Calculated properties

1. bixbyite In2O3 (Ia-3), N on O's site next to N on O's site, charge +2, spin 1, about C2 symmetry, nucleus: In with 5 O at 2.13 to 2.17 Å and 1 N at 2.43 Å, 2.43 Å from the atom with the most spin, mean of 2 alike: DFT-HSE06 (remark: the isotropic part lacks core polarization) A_iso(¹¹⁵In) 113 MHz, axial hyperfine parameter b for indium-115 (with A∥ = a + 2b) 9.74 MHz
2. zinc blende InP (F-43m, no. 216), pair made of a Si-for-In substitution and a P monovacancy, charge +1, spin 1/2, about Cs symmetry, nucleus: In with 3 P at 2.59 to 2.67 Å and 1 In at 3.22 Å, 4.13 Å from the atom with the most spin, mean of 2 alike: PBEsol on HSE06 geometries (remark: the isotropic part lacks core polarization) A_iso(¹¹⁵In) 230 MHz, axial hyperfine parameter b for indium-115 (with A∥ = a + 2b) 5.96 MHz